DFT results

[PBEsol] Ti2ZrSnO8 in I-4, tetragonal: volumetric mass density = 5.635 g/cm3, mean nearest-neighbour distance = 1.895 angstrom, a-axis length = 4.930 angstrom, cell length c = 10.52 angstrom, mean bond length at the Zr site for 8-fold coordination = 2.198 angstrom, mean bond length at the Sn site for 8-fold coordination = 2.200 angstrom
[PBE] Ti3Sn in Pm-3m, (111) surface, 4.8 Å film: surface formation energy = 1.43 J/m²
[GFN1-xTB (tight binding)] SiC3 in P-4m2, tetragonal: arithmetic mean of the Voigt and Reuss shear moduli = 221.7 GPa, Hill-averaged Young's modulus = 538.5 GPa, Poisson's ratio (Hill) = 0.214, longitudinal acoustic velocity (polycrystalline average) = 13.71 km/s, polycrystalline transverse sound velocity = 8.268 km/s, Debye temperature from elastic constants = 1349 K
[PBEsol] Mg2GaAl3O8 in Cm, monoclinic: theoretical largest spacing between adjacent energy levels near the Fermi level = 3.373 eV, theoretical energy separation between the highest filled and lowest empty states = 3.373 eV
[MACE-MPA-0 (machine-learned potential)] Cd3AlGaSnO8 in Cm, monoclinic: formation energy from the elements = -1.77 eV atom⁻¹
[MACE-MPA-0 (machine-learned potential)] InGa2AlO6 in Cm, neutral O vacancy (next to 2 Al and 1 Ga), 30-atom cell, from the pure elements: defect formation enthalpy ΔHf = 4.62 eV
[LDA] ordered Hf0.5Ti0.5Se2 in C2/m, monoclinic, isolated sheet, 3 monolayers (remark: doubtful): density of states N(E) averaged over approximately EF ± 0.2 eV = 0.190 states/eV per atom
[PBE] Ba2IrO4 in I4/mmm, tetragonal, neutral vacant O site (Va_O) (next to 2 Ir), 35-atom supercell: density of states N(E) averaged over approximately EF ± 0.4 eV = 0.536 states/eV per atom
[PBEsol] LaYV2O8(100) in I-4m2, tetragonal, 10.9 Å slab: mean nearest-neighbour distance = 1.809 angstrom, distance between the top and bottom atomic planes of the slab = 9.826 angstrom, minimum interatomic distance = 1.655 angstrom
[r²SCAN] beta-cristobalite SiO2 in I-42d: a-axis length = 4.965 angstrom, cell length c = 7.324 angstrom; vs expt.: a = 5.07, c = 7.17 Å (β-cristobalite)
[PBEsol] Hf2GeSi3N8 in Pm, monoclinic: electron effective mass = 0.74 m_e
[r²SCAN] CrPS4 in C2/m, monoclinic, isolated sheet, 1L nanosheet: valence band maximum below the vacuum level = 6.11 eV
[PBE] half-Heusler LuPtBi(110) in F-43m, cubic, 9.2 Å slab (remark: doubtful: it includes the strain energy of another functional's geometry): surface formation energy = 0.95 J/m²
[PBE] Fe2NiO3, slab cut parallel to the (001) plane, ca. 13 Å thick, outermost iron exchanged for copper: workfunction = 4.64 eV
[LDA] BN in P-6m2, hexagonal, isolated sheet, 4 monolayers (remark: doubtful): valence band maximum below the vacuum level = 6.22 eV
[HSE06] InCu7O4 in P2/m: theoretical largest spacing between adjacent energy levels near the Fermi level = 0.519 eV, theoretical energy separation between the highest filled and lowest empty states = 0.519 eV